According to PBEsol, a neutral C-on-N antisite in Nb6C3N [R3] (40-atom cell) has a DOS within ~0.4 eV of EF of 0.442 states/eV per atom.

At the HSE06 level, Ir4Pt4CuNi5 [P-1] (remark: doubtful: it includes the strain energy of another functional's geometry) shows a mixing energy relative to Ir2Pt2Cu3 and Ir2Pt2Ni3 in the C2/m structure of 19.15 meV atom⁻¹.

At the rev-vdW-DF2 level, tetragonal ordered Rb0.8K0.2F [I4/m] (remark: doubtful) shows a directional harmonic mean hole mass ⟨1/mh*⟩⁻¹ of 2.965 m_e.

According to HSE06, W substituting for Si in Bi2Si3O9 [P63/m] (1 in 6) has a calculated width of the largest electronic gap close to EF of 2.757 eV, a calculated highest occupied to lowest unoccupied eigenvalue gap of 2.147 eV and a net spin magnetisation per cell of 2 μ_B.